Q: What does a collision-limit estimate on ωB97M(2)//PBE0-D3(BJ) give for the gas-phase reaction SnF4(C2H4) → SnF4 + C2H4 (remark: not checked against measurements; a ligand is only loosely held; at the collision or kT/h limit)?
A: The log10 of an upper bound on the high-pressure rate constant in s⁻¹ at 300 °C is 13.1.

Task: estimate the r2SCAN meta-GGA result for m-ZrO2 (space group P21/c) with substitutional Gd at 6.25% and Ga at 6.25% of cation sites plus charge-compensating vacancies at 3.12% of O sites (stress-free, one quasi-random Zr28Gd2Ga2O62 cell).
Answer: mean static relative permittivity at constant strain 20.3, lowest principal static dielectric constant at constant strain 17.4, second-largest principal static permittivity at constant strain 21.0 and largest principal static dielectric constant at fixed strain 22.4

Q: What does r2SCAN meta-GGA give for an O atom (bonded to 2 In and 1 Ga; 3.78 Å from the defect) at interstitial H (charge -1; as a hydroxyl; nearest metals In at 2.6 Å, In at 2.6 Å, In at 2.7 Å, Ga at 2.8 Å and Ga at 2.9 Å) in amorphous ternary oxide containing indium and gallium in a mole ratio of 3 to 1 (remark: not checked against measurements; a learned potential made the glass; it may ionize in a larger cell; metals trap two of the electrons, and in HSE06 such forms are almost never as stable as charge +1; without the cell's charged background, about 0.2 eV higher per unit of positive charge; with the core hole its sign may differ)?
A: The O 1s binding energy shift without final-state effects, relative to the O average in the defect-free film is -0.23 eV and the defect-induced initial-state shift in the O 1s binding energy of the same atom is 0.17 eV.

Task: estimate the r2SCAN+rVV10 result for a 4-atom Bi cluster on bare AlN(10-10) (lowest heaped or upright form).
Answer: minimum intra-cluster Bi-Bi bond length 2.91 Å, nearest-neighbour distance to surface N 2.25 Å, Q_Bader of the cluster -0.22 e, net spin magnetisation of the cluster by Hirshfeld partitioning 0.0 μ_B and adhesion energy of the cluster to the support, without cluster relaxation energy (positive = attractive) 4.90 eV

Task: estimate the PBEsol on HSE06 geometries result for the point defect Ti_i in m-HfO2 (charge +1, spin 1/2, about Ci symmetry, nucleus: Hf with 7 O at 2.03 to 2.24 Å, 3.3 Å from the atom with the most spin, mean of 2 alike).
Answer: atomic spin population (Voronoi partitioning) 0.002 electrons

Q: What does RPBE//r2SCAN+rVV10 give for the reaction InCp → C5H4In* + H* (by C-H scission; InCp = (cyclopentadienyl)indium) on bare molybdenum(110) (1.12 nm² cell) (remark: not checked against measurements)?
A: The energy change of reaction from isolated reactants to adsorbed products is -1.45 eV.

Q: What does ωB97M-V//ωB97X-D3(BJ) give for gaseous Nb(NMe2)2⁻ (triplet, anion of: bis(dimethylamido)niobium)?
A: The ΔE_elec (quintet − triplet) is 0.31 eV.

Q: What does HSE06 on r2SCAN+rVV10 geometries give for antipolar orthorhombic (Pbca) HfO2 with Ce on 12.5% of the cation sites, with the dopants clustered on neighbouring sites (stress-free, Hf28Ce4O64 cell) (remark: not checked against measurements)?
A: The energy relative to the polar orthorhombic Pca2_1 phase is -6.5 meV per formula unit.

Task: estimate the r2SCAN-D4//ωB97X-D3(BJ) result for the gas-phase electron–B2Cl4 collision process yielding the BCl2BCl⁺ fragment ion, a neutral Cl atom and 2 free electrons (parent molecule: diboron tetrachloride) (remark: not checked against measurements).
Answer: thermodynamic threshold energy at 0 K 12.32 eV

Q: What does rev-vdW-DF2//r2SCAN+rVV10 give for the Cu(100) surface carrying 3.9 adsorbed iodine atoms per nm², with no termination before adsorption (1.01 nm² cell) (remark: r2SCAN+rVV10 missed its lab check on level shifts)?
A: The electron work function is 4.57 eV and the work function change upon surface modification is -0.19 eV.

Task: estimate the a collision-limit estimate on r2SCAN-D4//PBE0-D3(BJ) result for the gas-phase reaction ZnFCl → ZnF + Cl (remark: not checked against measurements).
Answer: log10 of an upper bound on the high-pressure rate constant in s⁻¹ at 200 °C -30.3, log10 of an upper bound on the high-pressure rate constant in s⁻¹ at 300 °C -22.1 and log10 of an upper bound on the high-pressure rate constant in s⁻¹ at 400 °C -16.4

Q: What does r2SCAN meta-GGA give for the recoil ejection of SiH2 from the surface of initially clean Si(100)-p(2×2) (asymmetric dimers) with 10.2 H/nm² added (kick along the outward normal to the group SiH2 as a whole, which has 2 Si-Si bonds to the surface and whose Si lies 1.27 Å below the highest atom, 1.18 nm² cell at 0 K) (remark: this method missed its lab check on differences between elements' cohesive energies)?
A: The single-point removal energy of neutral SiH2 with no geometry optimization is 5.11 eV.